Q: What does ωB97X-D3(BJ) give for the product complex of the gas-phase ligand exchange Co(acac)2 + AlH(CH3)2 → CoH(acac) + Al(acac)(CH3)2 (quartet; acac: acetylacetonate)?
A: The Co-O distance (bond that the reaction breaks) is 2.13 Å, the Co-O Mayer bond order (bond that the reaction breaks) is 0.20, the Al-H distance (bond that the reaction breaks) is 4.45 Å, the Al-H Mayer bond order (bond that the reaction breaks) is 0.00, the Co-H distance (bond that the reaction forms) is 1.59 Å and the Co-H Mayer bond order (bond that the reaction forms) is 0.99.